Simulation summary

DD-r2SCANH with spin-orbit coupling gives Mg3WO2(OH)2S2 (space group P3m1, No. 156) a computed band-gap energy of 1.64 eV.

r²SCAN predicts that RbKLiFeF6 (space group F-43m, No. 216) has a max. atomic moment of 4.03 μ_B, a spontaneous magnetization of 0.00 T and an energetic preference for ferromagnetism over the lowest-lying alternative ordering of -2 meV per magnetic atom.

HSE06, with r2SCAN's spin-orbit correction predicts that distorted perovskite strontium hafnium sulfide (wavelength: 355, thickness: 2000, diameter: 80, bias: 5, gap: HSE06, bands: semilocal) has a computed energy gap of the photodiode's absorbing layer of 2.21 eV.

Boltzmann equation in the hybrid HSE06 predicts that the cesium silver nickel oxide Cs2AgNiO4 (space group Amm2, No. 38) (temperature: 300) (remark: without scattering by spins) has an average lattice thermal conductivity at 300 K (HSE06) of 2.8 W/m·K, a lattice thermal conductivity along the least conductive direction at 300 K (BTE, HSE06) of 0.63 W/m·K and a max-to-min anisotropy ratio of the phonon thermal conductivity at 300 K from HSE06 BTE calculations of 10.91.

Boltzmann equation in PET-MAD, on a structure that the potential relaxed and DFT didn't predicts that LaRhTeO6 (space group P312, No. 149) (temperature: 300) has a proportion of heat-carrying phonon scattering due to 4-phonon interactions at 300 K (Peierls-Boltzmann equation, machine-learning force field) of 5.9 %, a phonon mean free path at 50% cumulative lattice thermal conductivity at 300 K (BTE, machine-learning potential) of 24.8 nm, a lattice thermal conductivity κa at 300 K (Boltzmann transport, ML potential) of 6.62 W/m·K, a κ_lat along the b axis at 300 K from the phonon Boltzmann equation with a machine-learned potential of 6.62 W/m·K and a c-axis lattice thermal conductivity at 300 K from the Boltzmann transport equation with a machine-learned potential of 4.89 W/m·K.

r²SCAN gives ScTiAl6 (space group Fm-3m) a G of 78 GPa and an E-modulus of 188 GPa.

r²SCAN gives the (103) surface of Hf-Zr-Cu-Hg compound Hf2Zr2CuHg (space group P4/mmm, No. 123) a γ_surf of 1.69 J/m^2.

GGA-PBEsol gives Mg3Ir4Al (space group Im-3m) a formation energy per atom of -0.40 eV/atom.